Simulation summary

| Formula | Case | Theory | Remark | Result |
|---|---|---|---|---|
| 5-layer stack of BN in Ab Bc Ca Ab Ba stacking | site letters run upward through the stack, cations lowercase and anions uppercase | r2SCAN+rVV10 | - | in-plane lattice constant held at the single-layer value 2.498 Å |
| 5-layer stack of WSe2 in AbA CaC AbA BcB CbC stacking | site letters run upward through the stack, cations lowercase and anions uppercase | DFT (LDA) | not checked against measurements | in-plane lattice constant held at the single-layer value 3.252 Å; electrostatic potential jump from the vacuum below to the vacuum above -64.5 mV; OOP 2D polarization (positive when pointing up) -0.571 pC/m |
| AbA/CaC/AbA/BcB-stacked 4-layer WS2 | site letters run upward through the stack, cations lowercase and anions uppercase | DFT (LDA) | not checked against measurements | in-plane lattice constant held at the single-layer value 3.131 Å; electrostatic potential jump from the vacuum below to the vacuum above -78.9 mV; OOP 2D polarization (positive when pointing up) -0.699 pC/m |
| stack of two identically oriented MoS2 monolayers gliding from the AbA BcB to the AbA CaC arrangement | +1% equibiaxial strain, bottom-up stacking notation, uppercase anions | rev-vdW-DF2 | not checked against measurements | in-plane lattice constant held at that of the equally strained single layer 3.195 Å; electrostatic potential step change (top − bottom, in vacuum) 133.5 mV; switchable 2D polarization (half the absolute change in out-of-plane dipole moment per unit area) 0.591 pC/m; second-order 2D elastic constant C11 of a single sheet 128.1 N/m; second-order 2D elastic constant C12 of a single sheet 30.4 N/m |